First-principles data

Task: estimate the r2SCAN+U result for the (10-17) surface plane of magnesium manganese gallium oxide MgMnGa<sub>2</sub>O<sub>6</sub> (#146) (O-terminated, with Ga (out of MgGa), O and GaO beneath, from the bulk band edges).
Answer: ionization potential (IP) 8.02 eV